Formula	System	Theory	Remark	Post-adsorption work function φ [eV]
Ru(0001), with a quarter layer of O in hcp hollows (2×2)	reacted PH3 (split into PH2 (on Ru) and H (on Ru)), coverage 0.99 per nm²	r²SCAN on r²SCAN+rVV10 geometries	other products may be lower	4.88